CsCrBr2Cl [P4/mbm, no. 127]; r2SCAN+U+rVV10; net magnetization 0.00 μB per atom
rock-salt SnSe [Fm-3m, no. 225]; r2SCAN+rVV10; formation energy per atom -0.44 eV/atom [experimental value: SnSe (Pnma): formation enthalpy = -94.1 kJ/mol (298 K)]